Formula  Symmetry  System  experiment  Method  Remark  Theoretical energy gap [eV]
In3GaAl2As6  Pmm2  -  -  GW (G₀W₀@r2SCAN)  -  1.27
GaVO₄ (gallium vanadate)  I4̄  at a pressure of 6 GPa  -  hybrid DFT (HSE06)  doubtful: two programs disagree under PBEsol  4.93
Sr4PtAu  P4/mmm  -  -  DFT (r2SCAN)  -  0.00
Na₂HfTeO₆  R3̄  -  -  hybrid DFT (HSE06)  -  4.96
BeSnPAs  I212121  -  -  DD-r2SCANH  -  1.36
Au₅Sn  R32  -0.75% strain applied along the [0001] axis  unstrained Au5Sn (R32): band gap 0 eV (a metal, no gap)  HISS  -  0.00
NaSrP  F-43m  -  -  SCAN  -  2.05
AuCd4  I4/mmm  -  -  hybrid DFT (HSE06)  -  0.00